Simulation summary

a (100)-oriented BaCuSi surface (P4/nmm) (slab thickness = 10.4 Å) was studied in rVV10, where its calculated band gap equals 0.00 eV. Within PBEsol+DMFT, a (010)-oriented RhNiCu₂ surface (C2/m) (slab thickness = 3.8 Å) is found to have a maximum PM-phase persistent d-shell moment of 0.599 Bohr magnetons, a largest instantaneous d-electron local moment of 1.204 Bohr magnetons and a ratio of the quasiparticle effective mass to the band mass of 1.896. Within DFT-HSE06, TaTi₂O₆ (P4₂/mnm) is found to have a density of states within about 0.4 eV of the Fermi energy of 0.026 states/eV per atom, a spin polarization around the Fermi energy of 99.14 % and a maximum site-projected spin moment of 0.379 Bohr magnetons. A neutral Y vacancy defect (Vac_Y) in Y₆In₂NO (Fm-3m) (vs. pure elements, 40 atoms/cell) was studied in SOGGA (remark: doubtful: it includes the strain energy of another functional's geometry), where its formation enthalpy equals 2.04 eV. Within MACE-MPA-0 (machine-learned potential), Ga substituting for Zn in Co3ZnC (R-3m) (1 in 7) is found to have a ΔE_sub of -0.54 eV. Within BEEF-vdW, FrLiMgTe₂ (I-4m2) is found to have an electron effective mass m* of 0.20 m₀. Within rev-vdW-DF2, HfZrTiTe4Se2 (Cm) is found to have a volume of 27.3 Å^3/atom. Within WC, a (0001)-oriented Rh₂Pt surface (P-3m1) (slab thickness = 6.6 Å) (remark: doubtful: it includes the strain energy of another functional's geometry) is found to have a surface formation energy of 2.62 J/m2. La substituting for Y in Y2RuAgC (P4/mmm) (1 in 12) was studied in HSE03, where its density of states within about 0.4 eV of the Fermi energy equals 0.395 states/eV per atom. a (11-20)-oriented ZrCrAlC surface (P-6m2) (slab thickness = 7.7 Å) was studied in BLYP (remark: doubtful: it includes the strain energy of another functional's geometry), where its surface formation energy equals 1.35 J/m2. Within HSEsol, a nanosheet of Cu₂MoSe₄ (P-42m) (thickness of 2 layers) is found to have an electron affinity of 4.28 eV. Within vdW-DF3-opt1, a neutral C interstitial (Cᵢ) in Hf₂TiGe₂ (P4/mbm) (vs. pure elements, 30 atoms/cell) (remark: doubtful: it includes the strain energy of another functional's geometry) is found to have a formation enthalpy of -1.64 eV. Within vdW-DF2, a N-for-O substitution (N_O) (2-fold site) in α-sodium metavanadate (C2/c) (substitution level 1/24) is found to have a total spin moment per cell of 1 Bohr magnetons and a maximum site-projected spin moment of 0.666 Bohr magnetons. Within DFT-HSE06, a Ti-for-Ta substitution (Ti_Ta) (next to 5 Si, 2 Ta and 8 V) in Ta₃NbV₆Si₆ (Amm2) (substitution level 1/6) is found to have a density of states within about 0.4 eV of the Fermi energy of 0.422 states/eV per atom. ScAgZnAl (F-43m) was studied in DFT-PBEsol, where its elastic stiffness coefficient c44 equals 62.28 GPa, its Poisson's ratio (Voigt–Reuss–Hill average) equals 0.334, its aggregate compressional wave velocity V_P equals 4.957 km s⁻¹, its isotropic aggregate V_S equals 2.477 km s⁻¹ and its Debye temperature (elastic) equals 324.5 K. Within rVV10, tin arsenide (R3m) is found to have a volume of 30.3 Å^3/atom. Hf2Ni2AlAs (I-42d) was studied in DFT-r2SCAN, where its directional harmonic mean hole mass ⟨1/m_h*⟩⁻¹ equals 0.618 m₀, its arithmetic mean of the Voigt and Reuss shear moduli equals 85.30 GPa, its E_VRH equals 214.2 GPa, its elastic stiffness coefficient c11 equals 263.1 GPa, its elastic stiffness coefficient c12 equals 88.33 GPa and its elastic stiffness coefficient c13 equals 89.00 GPa. The (110) surface of W3Mo4 (C2/m) (4.3 Å film) was studied in DFT-r2SCAN, where its electron work function equals 4.33 eV. Within AM05, a Si-for-Ge substitution (Si_Ge) (next to 4 Ge and 4 Hf) in HfAgGe₂ (P4/nmm) (substitution level 1/16) (remark: doubtful: it includes the strain energy of another functional's geometry) is found to have a ΔE_sub of -0.05 eV. a (100)-oriented Ti₂Ni surface (I4/mmm) (slab thickness = 13.4 Å) was studied in DFT (LDA) (remark: doubtful: it includes the strain energy of another functional's geometry), where its surface formation energy equals 2.68 J/m2. A neutral Ti vacancy defect (Vac_Ti) in Ti₂PdSi₂ (P4/mbm) (calculated in a cell of 30 atoms) was studied in DFT-HSE06, where its density of states within about 0.4 eV of the Fermi energy equals 0.389 states/eV per atom. BaIrRhCu (R3m) was studied in DFT-PBEsol, where its formation energy per atom equals -0.05 eV per atom. Within DFT-r2SCAN, a neutral Zn-on-Cd antisite (site 3 of 3) in Cd3ZnSSe3 (Pm) (32-atom cell, from the pure elements) is found to have a formation enthalpy of -0.04 eV. Within DFT-HSE06, a (010)-oriented CdHg₂Zn₂Te₅ surface (R3m) (slab thickness = 8.9 Å) is found to have a surface formation energy of 0.17 J/m2.